r2SCAN-D4/SMD//B3LYP-D4 with no outer waters gives the aqueous conversion of [MoO3F2(H2O)]²⁻ (distorted octahedral, singlet) to [MoO2F2(OH)2]²⁻ (octahedral, singlet) (balanced by liquid water) (remark: not checked against measurements) a Gibbs energy change under standard-state conditions at 25 °C of 7.4 kJ mol⁻¹.

ωB97M-V/SMD//B3LYP-D4 with no outer waters gives the aqueous conversion of [Sc(HO2)3(H2O)3] (distorted dodecahedral, singlet, ligand bound by 3 O and 2 OH, protonated at O and coordinated O ×2) to [Sc(HO2)3(H2O)] (pentagonal bipyramidal, singlet, ligand bound by 3 O and 3 OH, protonated at coordinated O ×3) (balanced by liquid water; ligand, in any protonation state: peroxide) (remark: not checked against measurements) a Gibbs energy change under standard-state conditions at 25 °C of -4.0 kJ mol⁻¹.

LC-ωPBE-D3(BJ)/SMD//B3LYP-D4 with no outer waters gives the aqueous conversion of [Co(CN)(H2O)5]⁺ (octahedral, quartet, ligand bound by 1 C) to [Co(CN)(H2O)4]⁺ (trigonal bipyramidal, quartet, ligand bound by 1 C) (balanced by liquid water; ligand, in any protonation state: cyanide) (remark: not checked against measurements) a Gibbs energy change under standard-state conditions at 25 °C of 10.4 kJ mol⁻¹.

r2SCAN-D4/SMD//B3LYP-D4 with no outer waters gives the aqueous conversion of [Ti(H3SiO4)(OH)3(H2O)2] (distorted octahedral, singlet, ligand bound by 1 O, protonated at O ×3) to [Ti(H3SiO4)(OH)3(H2O)] (trigonal bipyramidal, singlet, ligand bound by 1 O, protonated at O ×3) (balanced by liquid water; ligand, in any protonation state: silicate) (remark: not checked against measurements) a Gibbs energy change under standard-state conditions at 25 °C of -2.2 kJ mol⁻¹.

LC-ωPBE-D3(BJ)/SMD//B3LYP-D4 with no outer waters predicts that the aqueous conversion of [Bi(NH3)(OH)(H2O)5]²⁺ (distorted pentagonal bipyramidal, singlet) to [Bi(NH3)(OH)(H2O)3]²⁺ (square pyramidal, singlet) (balanced by liquid water) (remark: not checked against measurements) has a Gibbs energy change under standard-state conditions at 25 °C of -16.4 kJ mol⁻¹.

PBE0-D3(BJ)/SMD//B3LYP-D4 with no outer waters gives the aqueous conversion of [Zn(HS)(H2O)4]⁺ (distorted trigonal bipyramidal, singlet) to [Zn(HS)(H2O)5]⁺ (octahedral, singlet) (balanced by liquid water; ligand, in any protonation state: sulfide) (remark: not checked against measurements) a Gibbs energy change under standard-state conditions at 25 °C of 12.9 kJ mol⁻¹.

LC-ωPBE-D3(BJ)/SMD//B3LYP-D4 with no outer waters gives the aqueous conversion of [Ge(C2H4NO2)(OH)3] (trigonal bipyramidal, singlet, ligand bound by 1 O on N and 1 carbonyl O, protonated at amide N) to [Ge(C2H4NO2)(OH)3(H2O)] (octahedral, singlet, ligand bound by 1 O on N and 1 carbonyl O, protonated at amide N) (balanced by liquid water; ligand, in any protonation state: acetohydroxamate) (remark: not checked against measurements) a Gibbs energy change under standard-state conditions at 25 °C of 29.8 kJ mol⁻¹.

r2SCAN-D4/SMD//B3LYP-D4 with no outer waters gives the aqueous conversion of [CeF4(H2O)2]⁻ (distorted octahedral, doublet) to [CeF4(H2O)3]⁻ (capped trigonal prismatic, doublet) (balanced by liquid water) (remark: not checked against measurements; Ce's f orbital was held fixed, which can move it by several kJ/mol) a Gibbs energy change under standard-state conditions at 25 °C of 7.5 kJ mol⁻¹.

ωB97M-V/SMD//B3LYP-D4 with no outer waters gives the aqueous conversion of [VF(OH)(H2O)4]⁺ (octahedral, triplet) to [VF(OH)(H2O)3]⁺ (trigonal bipyramidal, triplet) (balanced by liquid water) (remark: not checked against measurements) a Gibbs energy change under standard-state conditions at 25 °C of 20.5 kJ mol⁻¹.

LC-ωPBE-D3(BJ)/SMD//B3LYP-D4 with no outer waters gives the aqueous conversion of [Mn(C2H4NO2)(H2O)4]⁺ (octahedral, sextet, ligand bound by 1 amine N and 1 carboxyl O) to [Mn(C2H4NO2)(H2O)3]⁺ (trigonal bipyramidal, sextet, ligand bound by 1 amine N and 1 carboxyl O) (balanced by liquid water; ligand, in any protonation state: glycinate) (remark: not checked against measurements) a Gibbs energy change under standard-state conditions at 25 °C of 7.0 kJ mol⁻¹.

ωB97M-V/SMD//B3LYP-D4 with no outer waters predicts that the aqueous conversion of [Ru(CH3N5)2(OH)2(H2O)2]⁺ (octahedral, doublet, ligand bound by 2 ring N, protonated at ring N ×2) to [Ru(CH2N5)(CH3N5)(OH)(H2O)3]⁺ (octahedral, doublet, ligand bound by 2 ring N, protonated at ring N) (balanced by liquid water; ligand, in any protonation state: 5-aminotetrazolate) (remark: not checked against measurements) has a Gibbs energy change under standard-state conditions at 25 °C of 13.1 kJ mol⁻¹.

PBE0-D3(BJ)/SMD//B3LYP-D4 with no outer waters gives the change from [TiF(OH)3(H2O)2] (distorted octahedron, spin multiplicity 1) to [TiF(OH)3(H2O)] (trigonal bipyramid, spin multiplicity 1) in aqueous medium (balanced by liquid water) (remark: not checked against measurements) a Gibbs energy change under standard-state conditions at 25 °C of -9.8 kJ mol⁻¹.

ωB97M-V/SMD//B3LYP-D4 with 12 explicit outer waters and a learned potential's vibrations gives the aqueous conversion of [YF2(H2O)6]⁺ (square antiprismatic, singlet) to [YF2(H2O)7]⁺ (tricapped trigonal prismatic, singlet) (balanced by liquid water) (remark: not checked against measurements; unsure by about 10 kJ/mol) a Gibbs energy change under standard-state conditions at 25 °C of 16.0 kJ mol⁻¹.

ωB97M-V/SMD//B3LYP-D4 with 12 explicit outer waters and a learned potential's vibrations predicts that the aqueous conversion of [Ce(H2O)8]³⁺ (square antiprismatic, doublet) to [Ce(H2O)9]³⁺ (capped square antiprismatic, doublet) (balanced by liquid water) (remark: not checked against measurements; unsure by about 10 kJ/mol) has a Gibbs energy change under standard-state conditions at 25 °C of 20.0 kJ mol⁻¹.

r2SCAN-D4/SMD//B3LYP-D4 with no outer waters gives the aqueous conversion of [CoCl3(H2O)3] (octahedral, singlet) to [CoCl3(H2O)2] (trigonal bipyramidal, quintet) (balanced by liquid water) (remark: not checked against measurements) a Gibbs energy change under standard-state conditions at 25 °C of -3.7 kJ mol⁻¹.

LC-ωPBE-D3(BJ)/SMD//B3LYP-D4 with no outer waters predicts that the aqueous conversion of [La(C2O4)(H2O)7]⁺ (capped square antiprismatic, singlet, ligand bound by 2 carboxyl O) to [La(C2O4)(H2O)8]⁺ (tricapped trigonal prismatic, singlet, ligand bound by 1 carboxyl O) (balanced by liquid water; ligand, in any protonation state: oxalate) (remark: not checked against measurements) has a Gibbs energy change under standard-state conditions at 25 °C of 34.4 kJ mol⁻¹.

ωB97M-V/SMD//B3LYP-D4 with 12 explicit outer waters and a learned potential's vibrations predicts that the aqueous conversion of [CrO2(O2)(OH)]⁻ (trigonal bipyramidal, singlet, ligand bound by 2 O) to [CrO3(HO2)]⁻ (tetrahedral, singlet, ligand bound by 1 O, protonated at O) (balanced by liquid water; ligand, in any protonation state: peroxide) (remark: not checked against measurements; unsure by about 10 kJ/mol) has a Gibbs energy change under standard-state conditions at 25 °C of 4.0 kJ mol⁻¹.

r2SCAN-D4/SMD//B3LYP-D4 with no outer waters predicts that the aqueous conversion of [Ta(H2PO4)2(OH)3(H2O)] (octahedral, singlet, ligand bound by 2 phosphoryl O, protonated at phosphoryl O ×4) to [Ta(H2PO4)2(OH)3] (octahedral, singlet, ligand bound by 3 phosphoryl O, protonated at phosphoryl O ×4) (balanced by liquid water; ligand, in any protonation state: phosphate) (remark: not checked against measurements) has a Gibbs energy change under standard-state conditions at 25 °C of 25.7 kJ mol⁻¹.

LC-ωPBE-D3(BJ)/SMD//B3LYP-D4 with no outer waters gives the aqueous conversion of [Cu(C2H7NO)(H2O)4]²⁺ (octahedral, doublet, ligand bound by 1 alcohol OH and 1 amine N, protonated at coordinated alcohol O) to [Cu(C2H7NO)(H2O)4]²⁺ (square pyramidal, doublet, ligand bound by 1 amine N, protonated at alcohol O) (ligand, in any protonation state: ethanolamine) (remark: not checked against measurements) a Gibbs energy change under standard-state conditions at 25 °C of 28.3 kJ mol⁻¹.

PBE0-D3(BJ)/SMD//B3LYP-D4 with no outer waters predicts that the aqueous conversion of [RuF2(OH)2(H2O)2] (octahedral, triplet) to [RuF2(OH)2(H2O)2] (octahedral, singlet) (remark: not checked against measurements) has a Gibbs energy change under standard-state conditions at 25 °C of 50.9 kJ mol⁻¹.

PBE0-D3(BJ)/SMD//B3LYP-D4 with no outer waters predicts that the aqueous conversion of [WO(O2)2(H2O)2] (distorted pentagonal bipyramidal, singlet, ligand bound by 4 O) to [WO(O2)2(H2O)] (pentagonal pyramidal, singlet, ligand bound by 4 O) (balanced by liquid water; ligand, in any protonation state: peroxide) (remark: not checked against measurements) has a Gibbs energy change under standard-state conditions at 25 °C of 7.6 kJ mol⁻¹.

r2SCAN-D4/SMD//B3LYP-D4 with no outer waters gives the aqueous conversion of [Ge(C2O4)(OH)3(H2O)]⁻ (distorted octahedral, singlet, ligand bound by 2 carboxyl O) to [Ge(C2O4)(OH)3]⁻ (trigonal bipyramidal, singlet, ligand bound by 2 carboxyl O) (balanced by liquid water; ligand, in any protonation state: oxalate) (remark: not checked against measurements) a Gibbs energy change under standard-state conditions at 25 °C of -10.8 kJ mol⁻¹.

PBE0-D3(BJ)/SMD//B3LYP-D4 with no outer waters gives the aqueous conversion of [Cu(C6H15NO3)(H2O)]⁺ (roughly tetrahedral, singlet, ligand bound by 2 alcohol OH and 1 amine N, protonated at alcohol O and coordinated alcohol O ×2) to [Cu(C6H15NO3)(H2O)2]⁺ (tetrahedral, singlet, ligand bound by 1 alcohol OH and 1 amine N, protonated at alcohol O ×2 and coordinated alcohol O) (balanced by liquid water; ligand, in any protonation state: triethanolamine) (remark: not checked against measurements) a Gibbs energy change under standard-state conditions at 25 °C of 24.1 kJ mol⁻¹.

ωB97M-V/SMD//B3LYP-D4 with no outer waters gives the aqueous conversion of [Co(OH)3(H2O)3] (octahedral, singlet) to [Co(OH)3(H2O)] (tetrahedral, quintet) (balanced by liquid water) (remark: not checked against measurements) a Gibbs energy change under standard-state conditions at 25 °C of -4.6 kJ mol⁻¹.